First-principles data

Pd2Ni2In2BiSb (space group Pm) by r2SCAN => average distance from the Pd site to its 8 nearest neighbors 2.710 Å
monoclinic Pd₃In₄ (space group #12) by PBEsol => average distance from the Pd site to its 8 nearest neighbors 2.761 Å